- ThOHI (space group R-3m): LDA ΔHf -2.43 eV per atom
- Cs₂Pb₂O₃ (space group R-3m): r²SCAN ΔHf -1.38 eV per atom
- BaCaF2Br2 (space group P4mm): r²SCAN ΔHf -3.39 eV per atom
- Zn₂HgSTe₂ (space group Imm2): r²SCAN ΔHf -0.48 eV per atom
- Ba₃BPO₃ (space group P6₃/mmc): MACE-MPA-0 (machine-learned potential) ΔHf -2.34 eV per atom
- Pb₃CdSn₂Se₆ (space group Amm2): WC ΔHf -0.53 eV per atom
- Mg₂CdZnSe₄ (space group Cm): r2SCAN+D3(BJ)-ATM (remark: doubtful: it includes the strain energy of another functional's geometry) ΔHf -1.11 eV per atom
- SnSi₅ (space group I-4m2): PET-OMAD-S (machine-learned potential) ΔHf 0.08 eV per atom